Simulation summary

1. AgTaO3 [R-3c]: DFT-r2SCAN elastic stiffness C11 312 GPa, elastic stiffness C12 115 GPa, elastic stiffness C13 150 GPa, elastic stiffness C33 292 GPa, elastic stiffness C44 80.9 GPa, elastic stiffness C14 -28.6 GPa
2. MnGaF5 [C2/c]: r2SCAN+U elastic stiffness C46 -2.9 GPa